Formula	Symmetry	Method	Result
Ta12O11	P4/mmm	r2SCAN	bulk modulus 265 GPa
Cu3PdSbSe5	Pma2	r2SCAN+rVV10	net magnetization 0.00 Bohr magnetons per atom
AsHfLaO₆	P1̄	r2SCAN+rVV10	volume 13.1 Å³ per atom
Al₂CoCr	P4/mmm	r2SCAN	calculated band gap 0.00 eV